Within DFT-r2SCAN, Ag2Cr2RhS6 (C2/m) (remark: metallic, and in good metals electrons carry most of the heat) is found to have a Pugh's ductility index (B/G) of 3.80, a longitudinal speed of sound of 4.14 km s⁻¹, a transverse speed of sound of 1.83 km s⁻¹, an average sound velocity of 2.06 km s⁻¹, a ΘD of 226 K and a lower limit of lattice thermal conductivity of 0.59 W/m·K.

Within r²SCAN+rVV10, BiIn2Se4 (Imma) (remark: metallic, and in good metals electrons carry most of the heat) is found to have a Pugh's ductility index (B/G) of 5.93, a longitudinal speed of sound of 3.26 km s⁻¹, a transverse speed of sound of 1.21 km s⁻¹, an average sound velocity of 1.38 km s⁻¹, a ΘD of 133 K and a lower limit of lattice thermal conductivity of 0.33 W/m·K.